crystal	symmetry	system	functional	theoretical minimum direct energy gap [eV]
K4 O4 Pb1	#2	at 1.5 GPa	PBEsol	1.891